Computed values

r2SCAN on r2SCAN+rVV10 geometries gives a surface N atom (bonded to 3 Al, and to Ta of the adsorbate; 0.1 Å above the adsorbate-free surface's top heavy atom) beside reacted TaCl5 (split into Cl4Ta (on Al and N) and Cl (on Al)) on clean AlN(10-10) surface (areal coverage of 1.08 per square nanometer) (remark: other products may be lower) a Bader charge of N (ground state) of -2.09 e and a Bader charge of N (with the core hole, counting its charge) of -1.64 e.

HSE06 on r2SCAN geometries predicts that an O atom (bonded to 1 Ga and 3 Zn; 2.91 Å from the defect) at an O vacancy (charge +2; the missing O was bonded to 1 Ga and 3 Zn; nearest metals Ga at 2.0 Å, Zn at 2.1 Å, Zn at 2.7 Å, Zn at 2.8 Å and Ga at 3.4 Å) in amorphous mixed oxide of indium, gallium and zinc in the atomic proportions 1:3:6 (remark: such values missed their lab check; a learned potential made the glass) has a quadrupole coupling C_Q of ¹⁷O of -2.72 MHz.

DFT-r2SCAN predicts that Mg-site Ti neighboring a missing O atom (TiMg–VO) in rock-salt MgO (minimum-energy configuration at every charge state) (remark: not checked against measurements) has a relaxation volume (charge +1, Fermi level at the valence band top) of 3.5 Å³ and a relaxation volume (charge +1, Fermi level at the conduction band bottom) of 13.3 Å³.

rev-vdW-DF2 gives the band of the Hf-F stretch of F bonded to two Hf (3 modes per cell) on F-covered amorphous HfO2 (6.7 F nm⁻²) (A_cell = 1.2 nm²) (remark: not checked against measurements; one small patch, and a learned potential made the glass; less sure, as it couples to atoms that were held) an infrared intensity (per cell, field normal to the surface) of 64 km/mol.

B3LYP-D4/C-PCM predicts that aqueous Si-N acid hydrolysis of SiF3-N(SiH3)2 (SiN cluster model) with H3O⁺ (1 M etchant, 2 more waters treated explicitly, associative channel) (remark: this method missed its lab check; ωB97M-V's Si-N barriers are far below those from measured etch rates) has a Gibbs energy rise at 25 °C (between the two points that set ωB97M-V's barrier) of 76.2 kJ/mol.

r2SCAN with HSE06 band edges predicts that Si-site Mn (MnSi) in hafnon (HfSiO4) (remark: such peaks were too low in GaN; this method missed its lab check on levels) has an emission peak if radiative (electron capture at charge 0) of 2.44 eV.

r2SCAN on r2SCAN+rVV10 geometries gives the reaction Si-Si + HBr → Si-Br + H-Si of one molecule with one Si-Si bond in amorphous Si40O70 cell representing SiOₓ at x = 1.75 (a single Si–Si bond, 2.3 Å, chosen for a low product, whose attacked Si has 3 O and 1 Si nearest neighbours and whose leaving Si has 3 O and 1 Si at angles of 110°, 110° and 111° to it) (remark: not checked against measurements; the glass is a bond-switching model) an energy of the molecule beside the bond before it reacts (relative to the free gas and the empty glass) of 1.46 eV.

DFT-PBEsol predicts that a coherent, periodic (111) multilayer of perovskite-phase BaTiO3 and CaTiO3 (1 and 1 cation planes in turn, stress-free, space group R3, pseudocubic axes a ≤ b ≤ c, single domain at 0 K and fixed strain) (remark: the same calculation in r2SCAN+rVV10 missed its lab check; the cell is polar, so this may be a frozen ferroelectric's response) has a mean static permittivity of 53.7, a static permittivity normal to the layers of 59.8, a static permittivity along a of 53.7, a static permittivity along b of 53.7 and a static permittivity along c of 53.7.

r2SCAN+rVV10//rev-vdW-DF2 gives CH3CH2I* → C2H5* + I* on Ru(0001) precovered with 0.6 cymene nm⁻² (1.59 nm² cell, cymene: p-cymene) (remark: the same calculation in rev-vdW-DF2 missed its lab check on clean surfaces' barriers) an activation barrier from the adsorbed reactant of 0.41 eV and a reverse activation barrier from the separately adsorbed products of 2.14 eV.

r2SCAN ΔSCF predicts that a Ti atom (bonded to 6 N at 1.77 to 2.41 Å; bonded to the added N; in the electrode's outer plane) at N on O's site (1.9 Å into the amorphous Al2O3 from the electrode's outer plane) in a stack of sandwich of non-crystalline Al2O3 between TiN(001) slabs (oxygen content raised by 5.2 atoms per nm²) (remark: atoms' shifts narrowly missed their lab check; one small model of the interface; the stack has a lower, rebuilt form) has a core-level Ti 2p binding-energy shift (relative to the same atom without the defect) of -0.54 eV.

r2SCAN+rVV10 predicts that the etch step (*Ge)2(*GeH)Ge(OH) + HF(g) + H2O(g) → (*Ge)(*GeH)GeF(OH) + *GeH + H2O(g) (HF breaking the Ge-Ge back bond, with H2O as the proton's relay) on (2×1)-reconstructed Ge(100) surface with one OH/H pair on every dimer and all OH on the same side of the row (at the Ge (initially O 1.80 Å, Ge 2.44/2.45/2.52 Å) where the 2.44 Å bond breaks, 1.28 nm² cell area) has a lower bound on the transition state's imaginary frequency of 647 cm-1.

DFT-r2SCAN predicts that an O atom (bonded to 3 Ga; 2.89 Å from the defect) at interstitial H (charge -1; as H on metal; nearest metals Ga at 1.6 Å, Ga at 2.1 Å, Ga at 2.5 Å, Ga at 3.0 Å and Ga at 3.7 Å) in amorphous gallium zinc oxide with an atomic Ga:Zn ratio of 5:1 (remark: not checked against measurements; a learned potential made the glass; usually not the lowest form at this charge; includes a lasting rearrangement of the glass; without the cell's charged background, about 0.2 eV higher per unit of positive charge; with the core hole its sign may differ) has an initial-state O 1s binding-energy shift (relative to its element's mean in the defect-free film) of -0.73 eV and an initial-state O 1s binding-energy shift (relative to the same atom without the defect) of 0.01 eV.

DFT-HSE06 predicts that Hf on Y's site next to a vacancy of Y in cubic Y2O3 (Ia-3) (in the lowest form on its migration path) (remark: a rival form or path lies close; not checked against measurements) has a relaxation volume (charge -2, Fermi level at the valence band top) of 2.9 Å³ and a relaxation volume (charge -2, Fermi level at the conduction band bottom) of -6.4 Å³.

DFT-r2SCAN gives an O atom (bonded to 1 In, 1 Ga and 1 Zn; 2.85 Å from the defect) at an O vacancy (charge +2; the missing O was bonded to 2 Ga and 1 Zn; nearest metals Zn at 2.2 Å, In at 2.5 Å, Ga at 2.7 Å, Ga at 3.0 Å and Zn at 3.2 Å) in amorphous mixed oxide of indium, gallium and zinc in the atomic proportions 2:3:1 (remark: not checked against measurements; a learned potential made the glass; without the cell's charged background, about 0.2 eV higher per unit of positive charge; with the core hole its sign may differ) an initial-state O 1s binding-energy shift (relative to its element's mean in the defect-free film) of -0.21 eV and an initial-state O 1s binding-energy shift (relative to the same atom without the defect) of -0.09 eV.

LDA on PBEsol geometries gives randomly located boron interstitial defects (B_i) in hexagonal Co (P63/mmc) (defect-to-lattice-site ratio 6.2:100, initial spin moments aligned parallel) (remark: many defects may have changed form on relaxing; not fully relaxed) a density of states at the Fermi level of 0.90 states/(eV atom).

r2SCAN-D4//ωB97X-D3(BJ) gives the gas-phase dissociative ionization e⁻ + PtMe2(PMe3) → PtMe(PMe3)⁺ + CH3 + 2 e⁻ (remark: not checked against measurements) a thermochemical threshold energy at 0 K of 8.21 eV.